{"formula": "Cr3Si-type trimolybdenum silicide", "measured": "density 8.97 g/cm³ (cubic, theoretical density)", "xc": "DFT-r2SCAN", "ρ_calc [g cm⁻³]": 9.00, "E_hull (compound itself excluded from the hull) [meV atom⁻¹]": -63, "cohesion energy [eV/atom]": 5.72, "DOS at the Fermi level [per eV per atom]": 0.44}
{"formula": "BaGa2GeTe5", "sg": "P-1", "xc": "DFT-r2SCAN", "ρ_calc [g cm⁻³]": 5.07, "E_hull (compound itself excluded from the hull) [meV atom⁻¹]": 25, "cohesion energy [eV/atom]": 3.28, "DOS at the Fermi level [per eV per atom]": 0.01}
{"formula": "MoN5Ti3", "sg": "P21/m", "case": "spin-restricted", "xc": "DFT-r2SCAN", "ρ_calc [g cm⁻³]": 5.78, "cohesion energy [eV/atom]": 6.20, "DOS at the Fermi level [per eV per atom]": 0.316}
{"formula": "HfPtSe6Te", "sg": "P2/m", "xc": "r²SCAN+rVV10", "ρ_calc [g cm⁻³]": 6.66, "E_hull (compound itself excluded from the hull) [meV atom⁻¹]": 34, "cohesion energy [eV/atom]": 4.14}
{"formula": "NiSi3", "sg": "I-4m2", "case": "spin-restricted", "xc": "DFT-r2SCAN", "ρ_calc [g cm⁻³]": 3.88, "cohesion energy [eV/atom]": 4.55, "DOS at the Fermi level [per eV per atom]": 0.323}
{"formula": "lithium fluoride", "sg": "P42/mnm", "measured": "LiF (Fm-3m): cohesive energy 4.31 eV per atom; LiF (NaCl type, Fm-3m): density 2.64 g/cm³", "xc": "DFT-r2SCAN", "ρ_calc [g cm⁻³]": 2.10, "cohesion energy [eV/atom]": 4.36}
{"formula": "Co5MgNi4Y2", "sg": "Cm", "xc": "DFT-r2SCAN", "ρ_calc [g cm⁻³]": 7.28, "E_hull (compound itself excluded from the hull) [meV atom⁻¹]": 47, "cohesion energy [eV/atom]": 4.52, "DOS at the Fermi level [per eV per atom]": 0.65}
{"formula": "CoCu2Se3", "sg": "Cm", "xc": "r²SCAN+rVV10", "ρ_calc [g cm⁻³]": 6.12, "E_hull (compound itself excluded from the hull) [meV atom⁻¹]": 160, "cohesion energy [eV/atom]": 3.69, "DOS at the Fermi level [per eV per atom]": 0.25}
{"formula": "GeNiO5Ru", "sg": "P-1", "xc": "r²SCAN+U", "ρ_calc [g cm⁻³]": 6.52, "E_hull (compound itself excluded from the hull) [meV atom⁻¹]": 56}
{"formula": "Se5Y2Zn2", "sg": "Pmn21", "xc": "r²SCAN+rVV10", "ρ_calc [g cm⁻³]": 5.02, "E_hull (compound itself excluded from the hull) [meV atom⁻¹]": 45, "cohesion energy [eV/atom]": 4.38}
{"formula": "Al3Cu5F24", "sg": "P2/m", "xc": "r²SCAN+U", "ρ_calc [g cm⁻³]": 2.99, "E_hull (compound itself excluded from the hull) [meV atom⁻¹]": 32}
{"formula": "Cl9Cu2Rb3", "sg": "R-3c", "xc": "DFT-r2SCAN", "ρ_calc [g cm⁻³]": 3.13, "E_hull (compound itself excluded from the hull) [meV atom⁻¹]": 24, "cohesion energy [eV/atom]": 2.86}
{"formula": "tin carbide", "sg": "P-3m1", "xc": "r²SCAN+rVV10", "ρ_calc [g cm⁻³]": 4.70, "E_hull (compound itself excluded from the hull) [meV atom⁻¹]": 278, "cohesion energy [eV/atom]": 5.31, "DOS at the Fermi level [per eV per atom]": 0.45}
{"formula": "IrNi6", "sg": "P-1", "xc": "DFT-r2SCAN", "ρ_calc [g cm⁻³]": 11.55, "E_hull (compound itself excluded from the hull) [meV atom⁻¹]": 1, "cohesion energy [eV/atom]": 5.01, "DOS at the Fermi level [per eV per atom]": 0.99}
{"formula": "Au2BiSi3", "sg": "P-1", "xc": "DFT-r2SCAN", "ρ_calc [g cm⁻³]": 8.56, "E_hull (compound itself excluded from the hull) [meV atom⁻¹]": 52, "cohesion energy [eV/atom]": 3.81, "DOS at the Fermi level [per eV per atom]": 0.16}
{"formula": "In3N5Y2", "sg": "P2/m", "xc": "DFT-r2SCAN", "ρ_calc [g cm⁻³]": 6.49, "E_hull (compound itself excluded from the hull) [meV atom⁻¹]": 154, "cohesion energy [eV/atom]": 4.63}
{"formula": "La2NiO5", "sg": "C2/m", "xc": "r²SCAN+U", "ρ_calc [g cm⁻³]": 6.05, "E_hull (compound itself excluded from the hull) [meV atom⁻¹]": 124}
{"formula": "CO3Ti", "sg": "P-1", "xc": "r²SCAN+U+rVV10", "ρ_calc [g cm⁻³]": 3.13, "E_hull (compound itself excluded from the hull) [meV atom⁻¹]": 41, "DOS at the Fermi level [per eV per atom]": 0.02}
{"formula": "BiGa3O6", "sg": "Pna21", "xc": "r²SCAN+rVV10", "ρ_calc [g cm⁻³]": 6.80, "E_hull (compound itself excluded from the hull) [meV atom⁻¹]": 105, "cohesion energy [eV/atom]": 4.73}
{"formula": "NiPt2", "sg": "Immm", "xc": "DFT-r2SCAN", "ρ_calc [g cm⁻³]": 17.78, "E_hull (compound itself excluded from the hull) [meV atom⁻¹]": 55, "cohesion energy [eV/atom]": 5.41, "DOS at the Fermi level [per eV per atom]": 1.03}
{"formula": "O9Ru2Si2", "sg": "P1", "xc": "r²SCAN+rVV10", "ρ_calc [g cm⁻³]": 4.28, "cohesion energy [eV/atom]": 5.64}
{"formula": "AgF2O2Sb", "sg": "C2/c", "xc": "r²SCAN+U+rVV10", "ρ_calc [g cm⁻³]": 6.55}
{"formula": "A15 Nb3Sn", "sg": "Pm-3n", "measured": "density 8.92 g/cm³ (Cr3Si type, from X-ray cell, X-ray density)", "xc": "DFT-r2SCAN", "ρ_calc [g cm⁻³]": 8.84, "E_hull (compound itself excluded from the hull) [meV atom⁻¹]": -69, "cohesion energy [eV/atom]": 5.87, "DOS at the Fermi level [per eV per atom]": 1.38}
{"formula": "Fe9F29", "sg": "P63/m", "xc": "r²SCAN+U", "ρ_calc [g cm⁻³]": 3.47, "E_hull (compound itself excluded from the hull) [meV atom⁻¹]": 41}
{"formula": "DyCrO3", "sg": "R3c", "measured": "DyCrO3 (Pnma): density 7850 kg/m³", "xc": "r²SCAN+U", "ρ_calc [g cm⁻³]": 7.89, "E_hull (compound itself excluded from the hull) [meV atom⁻¹]": 58}
{"formula": "BaIn2O6Ru", "sg": "C2/m", "xc": "DFT-r2SCAN", "ρ_calc [g cm⁻³]": 5.68, "E_hull (compound itself excluded from the hull) [meV atom⁻¹]": 115, "cohesion energy [eV/atom]": 4.85}
{"formula": "CuSi2", "sg": "C2/m", "xc": "DFT-r2SCAN", "ρ_calc [g cm⁻³]": 4.00, "E_hull (compound itself excluded from the hull) [meV atom⁻¹]": 53, "cohesion energy [eV/atom]": 4.39, "DOS at the Fermi level [per eV per atom]": 0.10}
{"formula": "ZnSc2S4", "sg": "Fd-3m", "xc": "DFT-r2SCAN", "ρ_calc [g cm⁻³]": 3.26, "E_hull (compound itself excluded from the hull) [meV atom⁻¹]": 3, "cohesion energy [eV/atom]": 4.90}
{"formula": "half-Heusler FeSbTi", "xc": "DFT-r2SCAN", "ρ_calc [g cm⁻³]": 6.94, "E_hull (compound itself excluded from the hull) [meV atom⁻¹]": 22, "cohesion energy [eV/atom]": 4.32, "DOS at the Fermi level [per eV per atom]": 0.40}
{"formula": "Ni3NbO6", "sg": "R-3", "xc": "r²SCAN+U", "ρ_calc [g cm⁻³]": 5.94, "E_hull (compound itself excluded from the hull) [meV atom⁻¹]": 47}
{"formula": "AuBaPdYZr", "sg": "Cmcm", "xc": "DFT-r2SCAN", "ρ_calc [g cm⁻³]": 6.58, "E_hull (compound itself excluded from the hull) [meV atom⁻¹]": 129, "cohesion energy [eV/atom]": 4.44, "DOS at the Fermi level [per eV per atom]": 0.84}
{"formula": "Cu4Se5W", "sg": "P-1", "xc": "r²SCAN+rVV10", "ρ_calc [g cm⁻³]": 6.58, "E_hull (compound itself excluded from the hull) [meV atom⁻¹]": 39, "cohesion energy [eV/atom]": 4.12, "DOS at the Fermi level [per eV per atom]": 0.04}